{"compound": "wurtzite gallium mononitride", "space_group": "P63mc", "system": "Ca–H complex (Ca_Ga–H_i), lowest formation energy configuration for each q", "method": "HSE", "remark": "a charge isn't stable at this strain; not checked against measurements", "thermodynamic transition level ε(+1/0) relative to the valence band maximum under -2% biaxial strain in the (001) plane [eV]": -0.019, "thermodynamic transition level ε(+1/0) relative to the valence band maximum under +2% biaxial strain in the (001) plane [eV]": -0.001}